First-principles data

ZnBa2F8 [C2/m, monoclinic]
functional: DFT-HSE06
clamped-ion dielectric permittivity ε(∞): 3.26
RI: 1.80
birefringence magnitude: 0.464
reflectance in the transparent region below the gap: 0.082
αel: 16.6 Å³ per formula unit

Co2As2O5 [P-1, triclinic]
functional: r2SCAN+U and HSE06
clamped-ion dielectric permittivity ε(∞): 3.87
ε_ion: 4.11
RI: 1.97
birefringence magnitude: 0.096
reflectance in the transparent region below the gap: 0.106
αel: 14.1 Å³ per formula unit